Computed values

Within SevenNet-l3i5 (machine-learned potential), Ti4SiC2Sb (P-6m2) is found to have a volume of 14.0 Å³ per atom.
ScGe2SbSe5 (P3m1) was studied in optPBE-vdW, where its volume equals 26.5 Å³ per atom.
InB4As5 (Imm2) was studied in r²SCAN, where its volume equals 16.0 Å³ per atom.
Al2InP2Sb (P3m1) (+1.2% (0001) biaxial strain) was studied in vdW-DF2, where its volume equals 27.4 Å³ per atom.